Simulation summary

According to LC-ωPBE-D3(BJ)/SMD//B3LYP-D4, Sc-O bond breaking by F⁻(aq) in Sc2O3 modeled as a ScF2(H2O)-OSc(OH)2(H2O) cluster (1 M etchant, 3 more waters treated explicitly, bond from the metal to the incoming group forms first) (remark: this method missed its lab check; includes the metal's uptake of water; the metal may hold too few waters; forms with a further bridge, which can be much lower, were left out) has a G(reactant complex) − G(separated reactants) at 25 °C of -56.0 kJ/mol, a free-energy difference at 25 °C (first intermediate, with the bond intact and a non-water entering group attached to the metal, minus separated reactants) of -85.2 kJ/mol, a Gibbs free energy of TS2 (2 H transfers) relative to the separated reactants at 25 °C of -42.6 kJ/mol, a relative Gibbs energy ΔG of INT2 (bond uncleaved, incoming non-water group bound to the metal, 25 °C, separated reactants as zero) of -47.5 kJ/mol and a Gibbs free energy of TS3 (Sc-O bond cleavage) relative to the separated reactants at 25 °C of -37.4 kJ/mol.

At the ωB97M-V/C-PCM//B3LYP-D4 level, aqueous In-As scission with HCl as the etching species (In(OH)2(H2O)-AsH2 cluster for InAs) (via initial addition of the incoming ligand to the metal, 1 M etchant as a preformed complex, 3 added explicit waters) (remark: this method missed its lab check; includes the metal's uptake of water; the metal may hold too few waters) shows a G(reactant complex) − G(separated reactants) at 25 °C of -68.2 kJ/mol, a Gibbs free energy of the first transition state (In-Cl bond formation and In-O bond cleavage) relative to the separated reactants at 25 °C of -67.3 kJ/mol, a relative Gibbs energy ΔG of INT2 (bond uncleaved, incoming non-water group bound to the metal, 25 °C, separated reactants as zero) of -38.2 kJ/mol and a Gibbs free energy of the product complex relative to the separated reactants at 25 °C of -41.4 kJ/mol.